Calculated properties

Calculations on a Si dangling bond (backed by three Si, a centre of the Pb family) near the interface of HfO<sub>2</sub> over a SiO<sub>2</sub> interfacial layer on Si(110) (0.8 Å into the Si from interface 4, the lower (110) face of Si against SiO2, total charge 0, reaction: Si• + H2 → Si-H + H) with r2SCAN+rVV10 (remark: one path at one site in one model; the released atom ends up bonded, not free; the same calculation in HSE06 missed its lab check) yield an initial-state energy relative to the isolated neutral dangling bond and gas-phase H<sub>2</sub> of 0.15 eV, a transition-state energy, E<sub>TS</sub>, with the bare neutral dangling bond and H<sub>2</sub> in the gas phase as the energy zero of 0.69 eV and a final-state energy, E<sub>FS</sub>, with the bare neutral dangling bond and H<sub>2</sub> in the gas phase as the energy zero of 0.13 eV. Calculations on the C_2O≡Si• center near the SiO<sub>2</sub>/3C-SiC(001) interface (0.8 Å into the 3C-SiC from interface 2, total charge 0, reaction: Si• + H2 → Si-H + H) with LC-ωPBE (remark: one path at one site in one model; the same calculation in HSE06 missed its lab check) yield an initial-state energy relative to the isolated neutral dangling bond and gas-phase H<sub>2</sub> of 0.05 eV, a transition-state energy, E<sub>TS</sub>, with the bare neutral dangling bond and H<sub>2</sub> in the gas phase as the energy zero of 1.30 eV, a final-state energy, E<sub>FS</sub>, with the bare neutral dangling bond and H<sub>2</sub> in the gas phase as the energy zero of 1.09 eV and a reaction energy ΔE<sub>r</sub> with non-interacting reactants and non-interacting products of 1.06 eV.